Calculated properties

r2SCAN gives orthorhombic BeH(BH₄) [C222₁, No. 20] a theoretical weight loss on complete H₂ release of 20.27 %.